Q: What does r2SCAN meta-GGA give for NaNb2O4 (space group Pnnm)?
A: The cell volume per atom is 12.7 Å³/atom.